Simulation summary

Within r²SCAN, AgAu5Bi (space group P4/mmm) is found to have a nearest-neighbour bond length d(Ag–Au) of 2.86 Å, an Au–Au nearest-neighbor distance of 2.86 Å and a nearest-neighbour bond length d(Au–Bi) of 3.01 Å.
CdInSbTe (space group R3m) was studied in r2SCAN+rVV10 shifted to the HSE06 gap, where its refractive index at 589 nm (E ⊥ c) equals 3.56 and its n (E ∥ c, λ = 589 nm) equals 3.75.
Within r²SCAN, C$_{2}$PSiZr$_{4}$ (space group P-6m2) is found to have a Zr 4d electron count per atom (filled states) of 2.9, a Si 3p electron count per atom (filled states) of 2.8, an occupied Si 3p band center relative to the Fermi level of -2.50 eV, a C 2p electron count per atom (filled states) of 3.3, an occupied C 2p band center relative to the Fermi level of -3.06 eV and a P 3p electron count per atom (filled states) of 3.8.
Within r²SCAN, Zr4Ta3 (space group I4/mmm) is found to have a hyperbolic window width of 0.00 eV and an interband ε$_{2}$ averaged over 800–2500 nm of 50.
Within r²SCAN, Cu$_{6}$Ga$_{2}$Zn (space group C2/m) is found to have a nearest-neighbour bond length d(Cu–Ga) of 2.50 Å and a nearest-neighbour bond length d(Cu–Zn) of 2.56 Å.
Bi$_{4}$Zr (space group I-42m) was studied in r2SCAN+rVV10, where its ε$_{1}$ at 633 nm equals -2.8 and its absorptive part ε$_{2}$ of the complex permittivity for 633 nm light equals 27.
Within r2SCAN+rVV10, FrZnCmS$_{3}$ (space group Cmcm) is found to have a M$_{tot}$ of 0.00 μB per formula unit.
C$_{14}$H$_{10}$Hg$_{2}$S$_{2}$ (space group P-1) was studied in HSE06, where its calculated electronic band gap equals 2.35 eV.
Within r²SCAN, Ca5Al2Ge2N8 (space group Pbcn) is found to have a N 2p electron count per atom (filled states) of 4.6 and a band center ε_2p − E$_{VBM}$ of occupied N states of -2.28 eV.
Al$_{6}$ScZr$_{5}$ (space group Immm) was studied in r²SCAN, where its partial DOS of Sc 3d states at E$_{F}$ per eV and Sc atom equals 0.88, its partial DOS of Zr 4d states at E$_{F}$ per eV and Zr atom equals 1.07 and its partial DOS of Al 3p states at E$_{F}$ per eV and Al atom equals 0.25.
Within r²SCAN, AgAu7Ga2Sn2 (space group I4/mmm) is found to have a bulk resistivity times mean free path along the axis where the product is largest of 37.0 ×10⁻¹⁶ Ω m².
Within r²SCAN, Cu$_{5}$F$_{12}$Li (space group Cmmm) is found to have a N(E$_{F}$) of 0.29 per eV per atom.
Within r²SCAN, NiTiZn (space group Cmcm) is found to have a bulk resistivity times mean free path along the axis where the product is largest of 21.4 ×10⁻¹⁶ Ω m².
Within r²SCAN, In$_{7}$Sr$_{2}$ (space group P-3m1) is found to have a formation energy from the elements of -0.43 eV/atom.
Sr2MgGa3Ge4 (space group P-4m2) was studied in r²SCAN, where its plasma energy ħω_p equals 5.42 eV, its root-mean-square Fermi velocity equals 10.1 ×10⁵ m/s, its interconnect figure of merit ρλ equals 18.4 ×10⁻¹⁶ Ω m², its lowest Drude plasma frequency equals 1.58 eV, its ω$_{p}$,max equals 6.54 eV and its ρλ product along the best axis equals 13.0 ×10⁻¹⁶ Ω m².
PdV$_{2}$W (space group Cmmm) was studied in r2SCAN with spin–orbit coupling, where its magnetocrystalline anisotropy constant equals 0.44 MJ/m³ and its magnetic anisotropy energy (MAE) equals 0.080 meV per magnetic atom.
Al$_{3}$CaCu$_{2}$ (space group Cmcm) was studied in r²SCAN, where its incompressibility equals 78 GPa.
Within r²SCAN, L12 Pt$_{3}$Ti is found to have a N(E$_{F}$) of 0.25 per eV per atom.
AlCr$_{2}$ (space group P-3m1) was studied in r²SCAN, where its bulk resistivity times mean free path along the axis where the product is largest equals 353 ×10⁻¹⁶ Ω m².
BiP2O7 (space group P21) was studied in r²SCAN, where its formation energy from the elements equals -1.94 eV/atom.
Within r²SCAN, AgCrSe$_{4}$Ti (space group Ima2) is found to have a mean Bader charge on silver atoms of 0.37 e, a mean Bader charge on chromium atoms of 1.27 e, a mean Bader charge on titanium atoms of 1.75 e and a mean Bader charge on selenium atoms of -0.85 e.
Tl3Np3ZrS8 (space group R-3m) was studied in r2SCAN+rVV10, where its calculated electronic band gap equals 0.20 eV.
BrCl$_{3}$Pu$_{2}$ (space group C2/m) was studied in r2SCAN+rVV10, where its net magnetic moment μ equals 2.00 μB/atom.
Within r²SCAN, MoSiZr (space group Pmmn) is found to have a N(E$_{F}$) of 0.49 per eV per atom.